crystal	symmetry	case	theory	result
Sc5Ru	C2/m	-	DFT-r2SCAN	N(E) within ~0.2 eV of E_F 1.121 states/eV per atom
LiPd2Sn	Fm-3m, no. 225	using the ZrPd2Sn cell parameters	LAK	N(E) within ~0.2 eV of E_F 0.445 states/eV per atom; avg. Fermi velocity v_F 8.230 10⁵ m/s
NbMoSe3Te	P3m1, no. 156	-2% (0001) biaxial strain	rVV10	N(E) within ~0.2 eV of E_F 0.589 states/eV per atom; E(ε) − E(0) 9.889 meV per atom; avg. in-plane stress (+ = tension) -3.476 GPa
ordered In0.5Al1.5NAs	P3m1, no. 156	at p = 5 GPa	DFT-HSE06	N(E) within ~0.2 eV of E_F 0.038 states/eV per atom